DFT results

| Compound | Case | Functional | Restoring force on SiCl at 128.96 fs [eV/Å] | Restoring force on SiCl at 164.16 fs [eV/Å] |
|---|---|---|---|---|
| Si<sub>0.5</sub>Ge<sub>0.5</sub>(100)-2×1:H (one per dimer atom) after H→Cl exchange at 0.8 per nm² | recoil ejection of SiCl from the surface, kick along the outward normal to the group SiCl as a whole, which has 3 Si-Ge bonds to the surface and whose Si lies 1.94 Å below the highest atom, 1.22 nm² cell at 0 K, one trajectory after a recoil of 8.045 eV | r²SCAN molecular dynamics | 0.69 | 0.42 |